Simulation summary

HSE06 on r2SCAN geometries run on InGaZnO4 in the amorphous state, O atom (bonded to 1 In, 1 Ga and 1 Zn; to 1 In, 1 Ga and 2 Zn without the defect; 1.72 Å from the defect) at interstitial H (charge +1; as a hydroxyl; nearest metals Zn at 2.2 Å, Zn at 2.4 Å, Zn at 2.7 Å, In at 2.7 Å and In at 2.9 Å) (remark: such values missed their lab check; a learned potential made the glass) finished: oxygen-17 quadrupolar coupling C_Q = 3.08 MHz